Computed values

PBEsol on r2SCAN+rVV10 geometries gives a free-standing (001) film of 6 cation layers cut from tetragonal (P42/nmc) HfO2 (indexed on a 3.6 × 3.6 × 5.2 Å cell, with 2 × (O replaced by 2 F) on each face per 25 Å² cell) (remark: not checked against measurements; the bare film is only metastable; it may have no barrier to the lower form; only metastable) an E_sub per substitution of 2 F for one O on the pristine slab, using HF and producing H₂O (negative when energetically favoured) of -1.742 eV.
harmonic transition-state theory on rev-vdW-DF2 gives the elementary step SiH₂I₂* → SiHI₂* + H* on the Si termination of tetragonal WSi₂(112) at 5.6 nm⁻² I precoverage (supercell area of 1.24 nm²) (remark: this method missed its lab check on clean surfaces' barriers; the surface itself rearranges; the layer has a lower arrangement that the search missed; the barrier may be too high, as the path starts above the reactants' lowest state; the layer rearranges into a higher form than its reference, and a lower one may exist; may include a further rebuilding of the surface; a lower path, on which other bonds change too, may exist) a log10 of the rate constant of the forward reaction in s⁻¹ at 200 °C of -11.3, a log10 of the rate constant of the forward reaction in s⁻¹ at 300 °C of -7.1 and a log10 of the rate constant of the forward reaction in s⁻¹ at 400 °C of -4.2.
LAK on r2SCAN geometries predicts that a Zn atom (bonded to 4 O at 1.92 to 2.07 Å) (the higher in coupling of 2 such) in In-Zn-O in the amorphous phase (In:Zn at. ratio 1:5) (pristine structure from quench run 6) (remark: such values missed their lab check; a learned potential made the glass) has a C_Q(⁶⁷Zn) of 26.1 MHz.
PBEsol on r2SCAN geometries predicts that amorphous Ni₅₀Zr₅₀ with one Ni atom replaced by B (avg. over sites) (remark: not checked against measurements; a learned potential made the glass; only 2 sites gave a value) has a site-substitution energy against elemental bulk B and Ni of 0.12 eV.